Computed values

When LiSbS<sub>2</sub> (P2<sub>1</sub>/m) is calculated with PBE, the mean nearest-neighbour distance of S is 2.475 Å.

We ran PBE on Al<sub>3</sub>NAs<sub>2</sub>(100) surface (I-4m2) (film 7.5 angstroms in thickness) and found that its valence band maximum below the vacuum level is 4.7 eV.

We ran PBE on the point defect Va<sub>Zn</sub><sup>×</sup> (site 5 of 6) in Zn<sub>6</sub>S<sub>2</sub>Se<sub>3</sub>Te (P3m1) (vs. pure elements, 36 atoms/cell) (remark: doubtful: it includes the strain energy of another functional's geometry) and found that its ΔE<sub>f</sub> is 1.2 eV.

When the point defect Va<sub>P</sub><sup>×</sup> (site 2 of 5) in GaAl<sub>4</sub>P<sub>5</sub> (Cm) (simulation box of 30 atoms) is calculated with PBE, the mean outward NN displacement Δr around the defect is -0.196 Å and the maximum atomic displacement in the host lattice is 0.248 Å.

We ran PBEsol on Co3Al4 (Cm) and found that its cell length a is 8.695 Å, its unit cell dimension b is 2.700 Å, its unit-cell parameter c is 7.562 Å, its density is 5.328 g/cm^3, its mean nearest-neighbour (NN) spacing is 2.382 Å and its cell angle beta (conventional cell) is 91.51 degrees.

We ran LDA on γ-TiCu(001) surface (P4/nmm) (film 17.5 angstroms in thickness) and found that its N(E) within ~0.2 eV of E<sub>F</sub> is 0.940 states/eV per atom.

We ran r2SCAN on a two-dimensional structure of TaTi<sub>2</sub>Se<sub>6</sub> and found that its WF is 5.1 eV.

When RhPt (R-3m) is calculated with r2SCAN, the N(E) within ~0.2 eV of E<sub>F</sub> is 1.634 states/eV per atom and the average Fermi velocity is 4.371 10⁵ m/s.

We ran HSE06 on LaYO<sub>3</sub>(001) surface (C2/m) (film 11.4 angstroms in thickness) and found that its computed direct band gap is 4.774 eV.

When a sheet of BiScInSbTe6 is calculated with PW91 (remark: doubtful: it includes the strain energy of another functional's geometry), the E<sub>f</sub> is -0.4 eV per atom.

When a two-dimensional structure of TiSSe (P3m1) (1L) is calculated with PBE+D3(BJ), the N(E) within ~0.2 eV of E<sub>F</sub> is 0.263 states/eV per atom.

We ran PET-OMat-S (machine-learned potential) on the point defect As<sub>Rh</sub><sup>×</sup> in RhNiAs (P4/nmm) (vs. pure elements, 24 atoms/cell) and found that its ΔE<sub>f</sub> is 2.5 eV.